First-principles data

bare W(110) slab, reaction [C5H4N]* + Mo(NtBu)2(NMe2)2 → NMe2* + [C5H4N]Mo(NtBu)2(NMe2)* (Mo(NtBu)2(NMe2)2 = bis(tert-butylimido)bis(dimethylamido)molybdenum) at a full inhibitor layer of pyridine (bound by pyridine → C5H4N* + ½ H2; 4.7 per nm²), less one molecule per cell,, simulation cell cross-section 1.48 nm² by r²SCAN+rVV10 (remark: not checked against measurements) -> energy of the transition state with respect to the separated reactants 1.44 eV, E<sub>TS</sub> − E<sub>IS</sub>, with the adsorbed state as initial state (IS) 2.67 eV, reaction energy with the products still adsorbed, referenced to the separated reactants 0.41 eV
amorphous SiO<sub>2</sub> surface with an OH density of 4.1 nm⁻², reaction O-H* + MoF6 → O-MoF5* + HF at a full inhibitor layer of ethanol (bound by EtOH + OH* → C2H5O* + H2O; 3.4 per nm²), less one molecule per cell,, simulation cell cross-section 1.45 nm² by r²SCAN+rVV10 (remark: not checked against measurements; one patch of a glass that a learned potential made; the slab has a lower form) -> energy of the transition state with respect to the separated reactants 0.18 eV, E<sub>TS</sub> − E<sub>IS</sub>, with the adsorbed state as initial state (IS) 0.54 eV, reaction energy with the products still adsorbed, referenced to the separated reactants 0.08 eV, overall reaction energy, separated reactants to separated products -0.03 eV